DFT results

1. Sr3Zn2Sn2 (Immm, orthorhombic): HSE06 electronic DOS in a window of about ±0.2 eV centered on the Fermi energy 0.339 states/eV per atom
2. CsIBrF (I4/mmm, tetragonal): HSE06 formation energy -1.46 eV atom⁻¹
3. TaTe4 (tantalum tetratelluride) (C2/c, monoclinic), Rh substituting for Ta, 1 out of 6: HSE06 (remark: doubtful: it includes the strain energy of another functional's geometry) ΔE_sub 1.92 eV
4. ScZrSnC (P-6m2, hexagonal), (11-20) surface plane, 5.0-Å-thick slab: HSE03 (remark: doubtful: it includes the strain energy of another functional's geometry) γ_surf 1.88 J/m²
5. Hf2CrSi2 (P4/mbm, tetragonal): PBEsol electronic DOS in a window of about ±0.4 eV centered on the Fermi energy 0.548 states/eV per atom
6. Ga5AlN2P4 (Cm, monoclinic), neutral vacant N site (site 1 of 2), vs. pure elements, 36 atoms/cell: PET-MAD-S 1.6 (machine-learned potential) formation enthalpy 2.15 eV
7. Fr2PdH6 (Fm-3m, cubic): PBEsol calculated minimum direct band gap 3.347 eV
8. HfZrTiS2Se4 (P-1, triclinic): r2SCAN+D3(BJ) energy relative to the composition-weighted average of Hf2TiS2Se4 and Zr2TiS2Se4 in their C2/m forms 0.117 meV atom⁻¹
9. Ba2Cu2HfS5 (C2/m), neutral S vacancy (next to 2 Cu), 30-atom cell: PBEsol (remark: doubtful) total spin moment per cell 0.048 Bohr magnetons
10. Rb3FeO3 (C2/m): HSE06 unit-cell parameter a 7.426 angstrom, b lattice parameter 11.61 angstrom, lattice parameter c 6.829 angstrom
11. LiCdInSe3 (Cm, monoclinic), (010) surface plane, 6.3-Å-thick slab: vdW-DF-C09 IP 5.74 eV
12. Li4HgP2 (R-3m): HSE03 calculated maximum gap around the Fermi energy 1.008 eV, calculated electronic gap between occupied and empty levels 1.008 eV
13. Cd3Hg2Zn2S7 (Cm, monoclinic): r2SCAN calculated maximum gap around the Fermi energy 0.672 eV, calculated electronic gap between occupied and empty levels 0.672 eV
14. PbSnSSe (Cm, monoclinic): r2SCAN volume per atom 27.5 Å³/atom
15. InSn2Se4 (I-42d), neutral Sn-on-In antisite, 28-atom cell, from the pure elements: HSE06 (remark: doubtful: it includes the strain energy of another functional's geometry) formation enthalpy 1.05 eV
16. Cd5Se3Te2 (R3m), (010) surface, 4.4 Å film: PBEsol IP 5.58 eV
17. Ti3Fe (Cmcm, orthorhombic), neutral vacant Ti site (14-fold site), calculated in a cell of 24 atoms: r2SCAN maximum change in position of a host atom 0.171 angstrom
18. Ti2NbC (C2/m, monoclinic), (110) surface plane, 10.3-Å-thick slab: HSE06 calculated energy gap 0.00 eV
19. cubic double perovskite strontium aluminum tantalate, Pt substituting for Al, 1 out of 4: N12-SX (remark: doubtful) total spin moment per cell 1 Bohr magnetons, maximum spin magnetic moment on a single atom 0.675 Bohr magnetons
20. SrCO3 (strontium carbonate) (Ama2, orthorhombic): PBEsol Debye characteristic temperature from elastic data 314.4 K
21. RuOsTe2Se2 (C2, monoclinic): PET-MAD-S 1.6 (machine-learned potential) GH 77.55 GPa, E_Hill 189.2 GPa, max. Γ phonon freq. (computed cell) 258.3 cm-1, energy relative to the composition-weighted average of OsTeSe and RuTeSe in their P2/m forms -0.806 meV atom⁻¹, polycrystalline Poisson's ratio ν (Hill average) 0.220, longitudinal acoustic velocity (polycrystalline average) 4.839 km s⁻¹
22. CdSn8 (I4/mmm, tetragonal): SevenNet-0 (machine-learned potential) (remark: doubtful: it relaxed to a cell whose proportions differ from the given one's by over 8%) max. Γ phonon freq. (computed cell) 62.44 cm-1
23. MoVSn2S8 (P3m1), Br substituting for S (site 2 of 8), 1 in 32: r2SCAN+D3(BJ) ΔE_sub -0.36 eV
24. AgCu2SbTe4 (I-42m, tetragonal), neutral vacant Ag site, vs. pure elements, 40 atoms/cell: PBEsol formation enthalpy 0.39 eV